First-principles data

Task: estimate the the study of adsorption in HSE06 (starting from r2SCAN's structures) result for the (001) surface of Ba4Pd2HfO8 (space group Immm) (slab: large).
Answer: ΔE_ads(H2O) at the HSE06 level -0.84 eV

Q: What does DFT-r2SCAN give for Ti2Sb2O (space group I4/mmm, No. 139)?
A: The K_0 is 44 GPa.

Task: estimate the DFT-r2SCAN result for GeSiHCl (space group P3m1).
Answer: crystal density 2.55 g/cm^3, energy relative to competing phases 107 meV per atom and cohesive energy 3.40 eV atom⁻¹

Task: estimate the r2SCAN+rVV10 result for the (21-30) facet of Er6Pd2Si (space group P-62m, No. 189).
Answer: surface energy per unit area 1.3 J/m²

Task: estimate the r2SCAN+rVV10 result for Na2NiPt2Si3 (space group P3m1).
Answer: heat of formation -0.3 eV atom⁻¹

Task: estimate the DFT-HSE06 result for Cu16Se3S5 (space group Pm).
Answer: computed electronic band gap 0.6 eV

Q: What does r2SCAN+rVV10 give for Ba7Zn2In4Sn6Br2 (space group R-3m, No. 166) (face: (1 0 13))?
A: The Wulff-averaged surface energy is 0.30 J/m², the largest {hkl} Wulff area fraction is 73 %, the flatness of the equilibrium crystal habit is 4.75, the elongation of the equilibrium crystal shape is 1, the formation energy of a 5 nm nanoparticle is -0.806 eV atom⁻¹ and the percentage of total facet area from the {1 0 13} form in the equilibrium morphology is 0.00 %.

Task: estimate the DFT-r2SCAN result for Zr4Ta2Pd16Ga7 (space group P4/mmm).
Answer: heat of formation -0.7 eV atom⁻¹

Q: What does DFT-r2SCAN give for Zn4Ti3Ge3O16 (space group P-1, No. 2)?
A: The V/N is 11 Å^3/atom.

Task: estimate the DFT-HSE06 result for YCu2ScO4 (space group R-3m, No. 166).
Answer: computed minimum vertical gap between the valence and conduction bands 3.78 eV

Q: What does r2SCAN+rVV10 give for Rb2GdScO4 (space group P-31m) (remark: the magnetic order is undecided)?
A: The largest atomic magnetic moment is 6.86 μ_B, the J_s is 0.21 T and the energy by which FM order is favored over the best competing order is -2 meV per magnetic atom.

Task: estimate the r2SCAN+rVV10 result for the (105) facet of Zr2N (space group I4_1/amd, No. 141).
Answer: surface energy per unit area 2.5 J/m²

Q: What does DFT-r2SCAN give for LiMgOF (space group P4/nmm, No. 129)?
A: The V/N is 9 Å^3/atom.

Q: What does DFT-HSE06 give for RaAg2SiS4 (space group I-42m, No. 121) (elements: metals) (remark: another defect is cheaper)?
A: The minimum anti-site pair energy is 2.69 eV.

Q: What does DFT-r2SCAN give for Cs2MgAuAs (space group Cmcm, No. 63)?
A: The net spin moment is 0.0 μB/atom.

Task: estimate the DFT-r2SCAN result for He in an interstitial position (He_i) in Ta5C4Sb2 (space group R-3m, No. 166).
Answer: interstitial helium binding energy -0.65 eV, effective volume of one added helium atom 109.3 Å³ and He-induced change in net cell magnetic moment (one atom added) 0.00 μ_B

Task: estimate the DFT-r2SCAN result for Zr6IrTe2 (space group P-62m, No. 189).
Answer: heat of formation -0.8 eV atom⁻¹

Q: What does r2SCAN+rVV10 give for the (001) surface of Ti5Re3Cd2 (space group P4mm)?
A: The surface energy per unit area is 1.1 J/m².

Task: estimate the DFT-HSE06 result for Hg3BeSe4 (space group I-42m, No. 121).
Answer: computed minimum vertical gap between the valence and conduction bands 0.80 eV and computed band gap with SOC 0.68 eV

Task: estimate the RPBE result for MgPd4 (space group P2_13, No. 198).
Answer: E_ad of H using RPBE -0.46 eV

Task: estimate the DFT-r2SCAN result for Ti4Au6N3 (space group R-3m, No. 166) (face: (0 0 1), rich: Au).
Answer: surface energy of the most stable (001) termination in the Au-rich limit 0.90 J/m² and WF of the (001) termination with the lowest surface energy at the Au-rich chemical potential limit 4.89 eV

Task: estimate the r2SCAN+rVV10 result for a neutral Se vacancy (VSe) in Ba9Hg2Se9 (space group I4/mmm, No. 139) (Se-rich).
Answer: formation enthalpy 3.3 eV

Q: What does HSEsol give for Y8(CN2)3N6 (space group P-31m)?
A: The crystal density is 4.55 g/cm^3 and the energy relative to competing phases is 84 meV per atom.

Q: What does DFT-HSE06 give for Cs3BiO3 (space group P213)?
A: The heat of formation is -1.3 eV atom⁻¹.

Q: What does evGW0 give for 15R-carborundum?
A: The computed electronic band gap is 3.3 eV.
In experiments on SiC (R3m), the band gap is 2.9 eV (15R, 300 K).

Task: estimate the DFT-r2SCAN result for the (111) facet of TaNb38O40 (space group P1, No. 1).
Answer: surface energy per unit area 2.0 J/m²

Task: estimate the r2SCAN+rVV10 result for PbBi15Mg8Te32 (space group Cm).
Answer: K_0 34 GPa

Q: What does DFT-HSE06 give for Sr3BSbN2 (space group P2_12_12_1, No. 19)?
A: The computed minimum vertical gap between the valence and conduction bands is 1.23 eV and the computed band gap with SOC is 1.21 eV.

Task: estimate the DFT-r2SCAN result for Zn5Al9 (space group R-3m, No. 166).
Answer: crystal density 4.38 g/cm^3, energy relative to competing phases 26 meV per atom, cohesive energy 2.81 eV atom⁻¹ and total DOS at the Fermi energy 0.34 per eV per atom

Q: What does DFT-r2SCAN give for a neutral Cu vacancy in Cu2NiAlS4 (space group I-4)?
A: The net magnetic moment of the vacancy supercell relative to the pristine supercell is 0.04 μ_B.

Task: estimate the DFT-r2SCAN result for scandium orthoaluminate (space group R3c, No. 161).
Answer: shear modulus μ 110 GPa and Young's modulus (Y) 277 GPa
Experimentally, ScAlO3 (perovskite, Pnma) has a shear modulus of 140 GPa (isotropic aggregate).

Q: What does HSE06, as a correction to r2SCAN give for the (121) facet of LuScAl2O6 (space group P2_1/m, No. 11) (against: InP)?
A: The ionization potential from the HSE06 hybrid functional is 8.13 eV and the EA (HSE06) is 1.33 eV.